First-principles data

formula, symmetry, method, result
Al4GaCo4Mn, No. 166, DFT (r2SCAN), largest atomic moment 3.11 μB; magnetisation 0.09 T; size of the spin polarisation at Fermi level 33 %; lead of parallel spins over the best other order 6 meV per magnetic atom
KCsGe2I6, No. 146, r²SCAN+rVV10, theoretical band gap 1.18 eV